Computed values

Within r2SCAN with spin–orbit coupling, AgMnS2 (space group #12) is found to have a magnetic anisotropy constant of 0.30 MJ/m³.
Within r2SCAN with spin–orbit coupling, Y2CoNi3P4 (space group #115) is found to have a magnetic anisotropy constant of 0.14 MJ/m³ and a magnetic anisotropy energy of 0.12 meV per magnetic atom.
Within r2SCAN with spin–orbit coupling, VS (space group #194) is found to have a magnetic anisotropy constant of -0.20 MJ/m³ and a magnetic anisotropy energy of -0.040 meV per magnetic atom.
MnCo3B4 (space group #6) was studied in r2SCAN with spin–orbit coupling, where its magnetic anisotropy constant equals 0.066 MJ/m³, its magnetic anisotropy energy equals 0.026 meV per magnetic atom, its magnetic anisotropy field equals 0.39 T, its magnetic hardness parameter equals 0.68 and its bound on the energy product equals 36 kJ/m³.
Within r2SCAN with spin–orbit coupling, C10H22MnN4O16P4 (space group #2) is found to have a magnetic anisotropy constant of 0.0059 MJ/m³ and a magnetic anisotropy energy of 0.019 meV per magnetic atom.
MnFe14Co (space group #65) was studied in r2SCAN with spin–orbit coupling, where its magnetic anisotropy constant equals 0.038 MJ/m³, its magnetic anisotropy energy equals 0.0028 meV per magnetic atom, its magnetic anisotropy field equals 0.036 T, its magnetic hardness parameter equals 0.08 and its bound on the energy product equals 74 kJ/m³.
Within r2SCAN with spin–orbit coupling, TiTa2VC4 (space group #10) is found to have a magnetic anisotropy constant of 0.011 MJ/m³ and a magnetic anisotropy energy of 0.0055 meV per magnetic atom.
HfNiRhPt (space group #47) was studied in r2SCAN with spin–orbit coupling, where its magnetic anisotropy constant equals 0.31 MJ/m³ and its magnetic anisotropy energy equals 0.11 meV per magnetic atom.